* Cs3RbBiH in Cmc21, No. 36: r2SCAN+rVV10 mass density 4.32 g/cc, signed distance to the hull of all other phases (positive above) 24 meV/atom, cohesive energy 1.77 eV/atom
* Li3AsSe4 in P-43m: HSE06 calculated minimum direct band gap 1.17 eV
* SrAl2Te4 in I422: HSE06 magnetic moment per atom 0.00 μB/atom
* Cs3PtF in R-3c, No. 167: HSE06 calculated minimum direct band gap 2.33 eV
* FeCoRhGe in F-43m, No. 216: r2SCAN cell volume per atom 12.8 Å3/atom
* LaCuS2 in P21/c, No. 14, gap: HSE06, wavelength: 589, thickness: 500: r2SCAN with independent particles and HSE06's gap, at long wavelengths static refractive index in the independent-particle approximation 2.76, long-wavelength birefringence in the independent-particle approximation 0.099
* LiPt2Si in I4/mmm, No. 139, spin polarisation off: r2SCAN formation energy per atom -0.77 eV/atom
* Na3Ba2V2Se8 in P2, No. 3: r2SCAN cell volume per atom 30.1 Å3/atom
* NaErS2 in R-3m: r2SCAN (remark: 4f moments left out) magnetic moment per atom 0.00 μB/atom
* MnCoNiGe in F-43m: PBEsol mass density 8.84 g/cc, electronic density of states at the Fermi level N(EF) 1.00 per eV per atom
* Ta2Ni9Bi in I4/mmm: r2SCAN mass density 12.09 g/cc, signed distance to the hull of all other phases (positive above) 82 meV/atom, cohesive energy 5.15 eV/atom, electronic density of states at the Fermi level N(EF) 0.53 per eV per atom
* SrAg4As2 in R-3m: PBE mass density 7.41 g/cc, signed distance to the hull of all other phases (positive above) 22 meV/atom, cohesive energy 2.84 eV/atom, electronic density of states at the Fermi level N(EF) 0.101 per eV per atom
* Y12Ni2Al5 in Immm, no spin: r2SCAN calculated electronic band gap 0.00 eV
* CdI2-type FeBr2: r2SCAN+rVV10 formation energy per atom -0.70 eV/atom [experiment: formation enthalpy -249.8 kJ/mol (298 K)]
* RbSi3As3 in Pmn21, No. 31: r2SCAN bulk modulus 28 GPa
* Ge2SiO6 in C2/m, No. 12: r2SCAN+rVV10 magnetic moment per atom 0.00 μB/atom